Task: estimate the r2SCAN result for a Zn atom (bonded to 5 O; 3.91 Å from the defect) at an O vacancy holding two H (charge 0; as two H on metals; the missing O was bonded to 3 In and 1 Ga; nearest metals Ga at 1.7 Å, In at 2.1 Å, In at 2.3 Å, In at 2.6 Å and Zn at 3.4 Å) in InGaZnO4 in the amorphous phase (remark: such values missed their lab check; a learned potential made the glass).
Answer: quadrupole coupling C_Q of ⁶⁷Zn 13.4 MHz and field-gradient asymmetry η 0.70